Q: What does PET-OMat-S+D3(BJ) (machine-learned potential) give for CaLi4Sb2 (space group R-3m)?
A: The shear modulus (Hill average) is 29.40 GPa, the Young's modulus (Hill average) is 68.75 GPa, the elastic constant C11 is 88.57 GPa, the elastic constant C12 is 13.02 GPa, the elastic constant C13 is 9.91 GPa and the elastic constant C33 is 71.08 GPa.

Q: What does r2SCAN give for Ac2Lu2Te5S (space group Cm) (-2.4% biaxial strain in the (010) plane, other dimensions held)?
A: The lowest optical phonon at the zone centre (negative if imaginary) is 40.69 cm⁻¹.

Q: What does HSE06 give for Pt2CdCu (space group P4/mmm)?
A: The density of states within about 0.2 eV of the Fermi level is 0.281 states/eV per atom and the mean Fermi velocity is 10.57 10⁵ m/s.

Task: estimate the SevenNet-l3i5 (machine-learned potential) result for NbRbO3 (space group R3m) (using the KNbO3 cell parameters).
Answer: lowest optical phonon at the zone centre (negative if imaginary) 156.7 cm⁻¹